First-principles data

BEEF-vdW predicts that orthorhombic Ag2GeSSe2 (Cmc2_1, No. 36) has an E_f of -0.21 eV per atom. HSE06 predicts that monoclinic CaPbHgO2Cl2 (Cm, No. 8) has an E_f of -1.57 eV per atom.